Calculated properties

crystal	symmetry	case	method	remark	result
GaSiS	R-3m, No. 166	lattice parameters set to GaGeS values	rev-vdW-DF2	-	mean distance to the nearest neighbour 2.385 Å; mean distance from the Si site to its 4 nearest neighbours 2.357 Å
BiZnBr	Cmcm, No. 63	lattice parameters set to ZnBiI values	r²SCAN+D3(BJ)	-	mean distance to the nearest neighbour 2.595 Å; mean distance from the Br site to its 2 nearest neighbours 2.538 Å
germania (GeO2)	Pna21, No. 33	-0.5% uniaxial deformation along [100]	r2SCAN	doubtful: two programs disagree under PBEsol	mean distance to the nearest neighbour 1.741 Å; shortest distance from O to its first shell of neighbours 1.741 Å; longest distance from O to its first shell of neighbours 1.748 Å
AlIn3PSb3	R3m, No. 160	lattice parameters set to Ga3AlPSb3 values	r2SCAN	-	mean distance to the nearest neighbour 2.534 Å; mean distance from the In site to its 4 nearest neighbours 2.629 Å
Ta3Al2Si4	C2	on the lattice of Mo3Al2Si4	r2SCAN	-	mean distance to the nearest neighbour 2.548 Å; mean distance from the Ta site to its 10 nearest neighbours 2.660 Å
InCuLaSr	F-43m, No. 216	lattice parameters set to SrLaAuIn values	r2SCAN	-	mean distance to the nearest neighbour 3.375 Å; mean distance from the Cu site to its 8 nearest neighbours 3.375 Å
L10 IrV	P4/mmm, No. 123	shear strain of +3.6% between the [110] and [001] directions	r2SCAN	-	mean distance to the nearest neighbour 2.609 Å; shortest distance from Ir to its first shell of neighbours 2.609 Å; longest distance from Ir to its first shell of neighbours 2.738 Å
Al2Ti6C	P-62m, No. 189	lattice parameters set to Ti6Ga2C values	r2SCAN	-	mean distance to the nearest neighbour 2.488 Å; mean distance from the Al site to its 9 nearest neighbours 2.691 Å